{"formula": "Si₀.₅Ge₀.₅(100)-(2×1), one H on each dimer atom, with 6.5 H nm⁻² subsequently substituted by Br", "case": "1.23 nm² cell", "xc": "rev-vdW-DF2//r2SCAN+rVV10", "remark": "one random arrangement of the alloy; r2SCAN+rVV10 missed its lab check on level shifts", "E_vac(modified) − E_vac(unmodified), each relative to the potential deep in the slab [eV]": 0.97}
{"formula": "initially bare AlN(10-10), after replacing 3.2 N per nm² by 3 Br each", "case": "0.93 nm² cell", "xc": "r2SCAN+rVV10", "remark": "a rebuilt layer, which a real surface needn't reach", "E_vac(modified) − E_vac(unmodified), each relative to the potential deep in the slab [eV]": 1.12}
{"formula": "hydroxylated wurtzite ZnO(0001) (5.6 bridging OH nm⁻²) after F substitution of 3.7 OH nm⁻²", "case": "1.08 nm² cell", "xc": "rev-vdW-DF2//r2SCAN+rVV10", "remark": "the polar slab has an unscreened field", "E_vac(modified) − E_vac(unmodified), each relative to the potential deep in the slab [eV]": 1.66}
{"formula": "initially clean monoclinic HfO₂(-111) with 5.3 O per nm² each replaced by 2 Br", "case": "1.31 nm² cell", "xc": "rev-vdW-DF2//r2SCAN+rVV10", "remark": "a rebuilt layer, which a real surface needn't reach", "E_vac(modified) − E_vac(unmodified), each relative to the potential deep in the slab [eV]": 1.39}
{"formula": "mixed Cl/F-terminated Si(111), made from the one-Cl-per-top-Si-atom surface by replacing 7.8 Cl per nm² with F", "case": "1.15 nm² cell", "xc": "rev-vdW-DF2//r2SCAN+rVV10", "remark": "r2SCAN+rVV10 missed its lab check on level shifts", "E_vac(modified) − E_vac(unmodified), each relative to the potential deep in the slab [eV]": 0.80}
{"formula": "α-quartz SiO₂(0001), geminal silanol coverage 9.7 nm⁻², after Cl replacement of 3.5 nm⁻² OH", "case": "1.44 nm² cell", "xc": "rev-vdW-DF2//r2SCAN+rVV10", "E_vac(modified) − E_vac(unmodified), each relative to the potential deep in the slab [eV]": 0.11}
{"formula": "surface of amorphous InGaZnO₄, initially clean, on which O atoms at an areal density of 0.9 nm⁻² have each been replaced with 2 Br", "case": "1.16 nm² cell", "xc": "r2SCAN+rVV10", "remark": "one patch of a glass that a learned potential made", "E_vac(modified) − E_vac(unmodified), each relative to the potential deep in the slab [eV]": 0.11}
{"formula": "hydroxylated α-Al2O3(0001), with 15.3 bridging OH per nm², after replacing 5.1 OH per nm² by F", "case": "1.37 nm² cell", "xc": "RPBE//r2SCAN+rVV10", "E_vac(modified) − E_vac(unmodified), each relative to the potential deep in the slab [eV]": 1.10}
{"formula": "initially bare bixbyite In2O3(111), after replacing 6.8 O per nm² by S", "case": "1.78 nm² cell", "xc": "RPBE//r2SCAN+rVV10", "E_vac(modified) − E_vac(unmodified), each relative to the potential deep in the slab [eV]": 1.05}
{"formula": "β-Si₃N₄(10-10) with 2.3 HF/nm² adsorbed on the bare surface", "case": "1.32 nm² cell", "xc": "rev-vdW-DF2//r2SCAN+rVV10", "remark": "a rebuilt layer, which a real surface needn't reach", "E_vac(modified) − E_vac(unmodified), each relative to the potential deep in the slab [eV]": -0.27}
{"formula": "HF/α-MoO₃(010) adsorption system (5.4 molecules nm⁻², initially clean surface)", "case": "1.29 nm² cell", "xc": "r2SCAN+rVV10", "remark": "a rebuilt layer, which a real surface needn't reach; the slab may be too thin", "E_vac(modified) − E_vac(unmodified), each relative to the potential deep in the slab [eV]": -0.80}
{"formula": "Ge(100)-p(2×2) + 3.1 HCl/nm², adsorbed on the bare buckled-dimer surface", "case": "1.28 nm² cell", "xc": "RPBE//r2SCAN+rVV10", "remark": "r2SCAN+rVV10 missed its lab check on level shifts", "E_vac(modified) − E_vac(unmodified), each relative to the potential deep in the slab [eV]": 0.93}
{"formula": "initially clean monoclinic ZrO₂(-111) with 6.8 O per nm² each replaced by 2 Cl", "case": "1.33 nm² cell", "xc": "HSE06//r2SCAN+rVV10", "remark": "a rebuilt layer, which a real surface needn't reach", "E_vac(modified) − E_vac(unmodified), each relative to the potential deep in the slab [eV]": 1.60}
{"formula": "originally unterminated anatase TiO₂(101) in which 7.8 oxygen atoms per nm² have each been exchanged for 2 chlorine", "case": "1.16 nm² cell", "xc": "r2SCAN+rVV10", "remark": "a rebuilt layer, which a real surface needn't reach", "E_vac(modified) − E_vac(unmodified), each relative to the potential deep in the slab [eV]": 1.42}
{"formula": "hydroxylated β-Ga₂O₃(010) slab with initial terminal and bridging OH densities of 5.8 and 5.8 nm⁻², respectively, and Br in place of 0.7 OH per nm²", "case": "1.37 nm² cell", "xc": "HSE06//r2SCAN+rVV10", "E_vac(modified) − E_vac(unmodified), each relative to the potential deep in the slab [eV]": 0.33}